Simulation summary

HSE gives the 2p3/2 core orbital of aluminum in D022 NbAl3 (remark: The crystal has few states at the Fermi level, so the lifted electron may raise that level in the supercell, and the energy with it. In r2SCAN such crystals' lines lay up to 0.8 eV above those with the electron taken out) a Fermi-level-referenced binding energy (BE) of 72.63 eV. r²SCAN predicts that the Ca 2p core level of CaAu4Sb2 (Pnma) (reference: calcium, in space group 225) has a Fermi-level-referenced binding energy (BE) of 345.94 eV, a XPS chemical shift of -0.26 eV, an initial-state contribution to the binding energy shift of -0.75 eV and a final-state contribution to the core-level shift of 0.49 eV.